Calculated properties

r2SCAN predicts that antiperovskite Sc<sub>3</sub>InB has a colour parameter L* of 74, an a* of -11, a colour coordinate b* of 3 and a C*<sub>ab</sub> of 11.

r2SCAN gives the Y-Fe-Ir compound YFeIr in Imma, orthorhombic a colour parameter L* of 78, an a* of 0.00, a colour coordinate b* of -1 and a C*<sub>ab</sub> of 1.

r2SCAN gives Ti<sub>6</sub>C<sub>4</sub>Sb in Cmcm, orthorhombic a colour parameter L* of 74, an a* of 1, a colour coordinate b* of -1 and a C*<sub>ab</sub> of 2.

r2SCAN gives Mo<sub>5</sub>C<sub>2</sub> (molybdenum carbide) in C2/c, monoclinic a colour parameter L* of 80, an a* of 2, a colour coordinate b* of 0.00 and a C*<sub>ab</sub> of 2.

r2SCAN gives SrNiPtSi2 in I-4m2 a colour parameter L* of 68, an a* of 9, a colour coordinate b* of 1 and a C*<sub>ab</sub> of 9.

r2SCAN predicts that the Sc-Ag-Zn compound Sc<sub>5</sub>AgZn<sub>4</sub> in P4/mmm, tetragonal has a colour parameter L* of 74, an a* of 1, a colour coordinate b* of 2 and a C*<sub>ab</sub> of 2.

r2SCAN gives La<sub>12</sub>GaSi<sub>5</sub> (lanthanum gallium silicide) in Immm, orthorhombic a colour parameter L* of 80, an a* of -1, a colour coordinate b* of 3 and a C*<sub>ab</sub> of 3.

r2SCAN predicts that the La-Rh-Pb compound LaRhPb in P-62m, hexagonal has a colour parameter L* of 76, an a* of 1, a colour coordinate b* of 1 and a C*<sub>ab</sub> of 1.